At the rev-vdW-DF2 level, CoCp(CO)2 adsorbed on Si-terminated CoSi2(111) precovered with 1.3 Co(Cp) per nm² (slab cell with a surface area of 1.49 nm²) (remark: an adsorbed state may be short-lived) shows a minimum adsorbate–surface Co–Si distance of 2.39 angstrom, a d<sub>min</sub>(Co_ads-Co_surf) of 2.68 angstrom, a minimum adsorbate–surface C–Co distance of 1.81 angstrom, a longest cobalt-carbon bond length in the adsorbate of 2.17 angstrom, a maximum C-C bond length within the adsorbate of 1.45 angstrom and a longest carbon-oxygen bond length in the adsorbate of 1.20 angstrom.
At the r2SCAN+rVV10 level, H<sub>2</sub>Se on the bare p(2×2)-reconstructed Si(100) surface with buckled dimers (coverage 0.85 per nm², reacted: split into SeH (on Si) and H (on Si), 1 Se-H bond opened) shows a nonlocal dispersion component of E<sub>ads</sub> of -0.14 eV.
According to ωB97X-D3(BJ), gaseous HNiPr2 (name: diisopropylamine) has an E<sub>ZPE</sub> of 5.629 eV.
At the DFT (PBEsol) level, the band of the bend of OH bonded to Mo (mixed with the Mo-O stretch of O bonded to Al and Mo; one mode per cell) at the reacting site after the step O-MoF5* + H2O → O-MoF4(OH)* + HF (earlier: MoF6 binds at O-H and loses F as HF) on hydroxylated α-Al2O3(0001), with 15.3 bridging OH per nm² (1.4 nm² cell) (remark: not checked against measurements; the product may have lower forms) shows an infrared intensity I<sub>⊥</sub> (per cell, field perpendicular to the surface plane) of 0.4 km/mol.
At the a mean-field microkinetic model on rev-vdW-DF2 (worse than guessing on published processes) level, thermal ALD of RhAl on Al/Rh-terminated RhAl(110) from Rh(CH2CHCH2)(CO)2, then Al(C2H5)3 (doses: 10 Pa for 2 s then 100 Pa for 10 s, with 5 s purges) (remark: this model missed its lab check; the model has no sink for the precursor's carbon, so any that stays limits growth; no growth of RhAl, with solid C favoured; that may be false, as this functional puts deposition too far uphill; not yet steady) shows a net Al gain per ALD cycle at a substrate temperature of 100 °C of 0.00 atoms/nm² and a net Rh gain per ALD cycle at a substrate temperature of 100 °C of 0.0057 atoms/nm².
At the DFT (PBEsol) level, the Σ3 (441)/(225)[1-10] asymmetric tilt grain boundary in fcc Ag (remark: not checked against measurements) shows an ideal work of separation of 2.10 J/m^2.
According to DFT (r2SCAN), a Ga atom (neighbours O at 1.80, 1.82 and 1.91 Å; H at 1.63 Å; nearest metal Zn at 3.13 Å; 1.63 Å from the defect) at an O vacancy holding two H (charge 0; as two H on metals; the missing O was bonded to 2 Ga and 1 Zn; nearest metals Zn at 1.8 Å, Ga at 2.0 Å, Ga at 2.2 Å, In at 3.6 Å and Zn at 3.7 Å) in amorphous InGaZnO<sub>4</sub> cooled from the melt at 270 K/ps (remark: such values missed their lab check; a learned potential made the glass; includes a lasting rearrangement of the glass) has a ⁷¹Ga NMR quadrupolar coupling parameter C_Q of -14.3 MHz and an EFG asymmetry parameter η of 0.89.
At the HSE06 on r2SCAN+rVV10 geometries level, the polar Pca2₁ phase of HfO<sub>2</sub> with 6.25 cat.% Y and 6.25 cat.% Nb (zero stress, single Hf<sub>28</sub>Y<sub>2</sub>Nb<sub>2</sub>O<sub>64</sub> SQS, homogeneous polarization switching via the tetragonal phase) (remark: not checked against measurements) shows a polarisation switching barrier of 58.9 meV per formula unit.
According to PBEsol on HSE06 geometries, Fe on Ga's site in β-Ga2O3 (space group C2/m) (charge 0, spin 5/2, on the Ga site with 6 O at a mean 2.00 Å, about Cs symmetry, nucleus: O with 2 Ga at 1.83 to 1.95 Å and 1 Fe at 1.96 Å, 1.96 Å from the atom with the most spin, mean of 2 alike) has a ¹⁷O Fermi contact term of -13.3 MHz, an anisotropic part b of the ¹⁷O hyperfine interaction (A∥ = a<sub>iso</sub> + 2b) of -2.13 MHz, a ¹⁷O C<sub>Q</sub> of 3.97 MHz and a Voronoi spin population of the atom of 0.177 electrons.
According to DFT (r2SCAN), rs-ZnO with 25 cation% Cd (zero stress, one Zn<sub>36</sub>Cd<sub>12</sub>O<sub>48</sub> special quasirandom structure (SQS)) (remark: not checked against measurements) has a lattice constant a of 4.392 angstrom.
According to hybrid DFT (HSE06), a vacancy of Si in α-quartz SiO2 (space group P3221) (net spin 0 μB at charge 0 and 1 μB at charge -1, in a metastable form at charge 0) (remark: may be a broken-symmetry spin state; one charge is never the lowest (negative U); one vibration describes it poorly; such barriers missed their lab check, and real ones can be far lower) has a Marcus hole-capture barrier, q = -1 of 0.36 eV.
At the rev-vdW-DF2 level, NHNH* on Pt(111) (remark: this method missed its lab check) shows a ΔE<sub>ads</sub> (negative for stable adsorption) of -1.62 eV and a formation energy relative to NH<sub>3</sub>(g) and H<sub>2</sub>(g) of 1.63 eV.
According to ωB97M-V//ωB97X-D3(BJ), the gas-phase dissociative electron attachment e⁻ + Ir(O)H2 → Ir(O)H + H⁻ (remark: not checked against measurements) has a thermodynamic threshold (T = 0 K) of 2.19 eV.
According to PBEsol ΔSCF on r2SCAN geometries, a vacancy on the oxygen sublattice complexed with a vacancy on the oxygen sublattice (V<sub>O</sub>–V<sub>O</sub>) in monoclinic ordered Hf<sub>0.5</sub>Zr<sub>0.5</sub>O<sub>2</sub> (space group Pc) (polar orthorhombic phase, Hf and Zr in alternate (001) planes, charge +2, on the O site with 2 Hf at 2.04 to 2.13 Å and 1 Zr at 2.17 Å and the O site with 2 Hf at 2.12 to 2.24 Å and 2 Zr at 2.15 to 2.26 Å, atom: Zr with 6 O at 2.04 to 2.24 Å, 2.2 Å from the defect) (remark: such values missed their lab check, which had only other elements) has a ΔBE(Zr 3d) vs. defect-free bulk of -0.79 eV.
According to PBEsol on r2SCAN+rVV10 geometries, a free-standing wurtzite (P6_3mc) AlN(0001) slab with 6 cation layers ((2×2) cell, F⁻(ads) on the + face, H⁺(ads) on the − face, 4 of each per 33 Å²) (remark: not checked against measurements; unsure, as the film's gap is nearly or fully closed in r2SCAN+rVV10; includes the effect of the field from its faces' net charge) has a slab energy in excess of the bulk crystal and free HF at 0 K, divided by the total area of both surfaces of 0.079 J/m^2, a total energy referenced to the bulk P63mc wurtzite crystal and isolated HF molecules (T = 0 K) of 13.7 meV per cation and a ΔE per surface charge pair added by HF uptake, vs. the bare slab (negative if favorable) of -3.674 eV.
At the PBEsol + Boltzmann transport with a constant relaxation time level, monoclinic NbTe<sub>2</sub> (r²SCAN geometry, b < c < a setting) (remark: the same calculation in r2SCAN missed its lab check on Hall coefficients for a constant mean free path; without dispersion, so weakly bound layers or chains may lie too far apart; so anisotropic that a polycrystal's value can lie far from the mean) shows a directional mean of the ordinary Hall coefficient for ω<sub>cτ</sub> ≪ 1 at 295 K (R<sub>H</sub> < 0 for electrons) of 4.32 ×10⁻¹⁰ m³/C.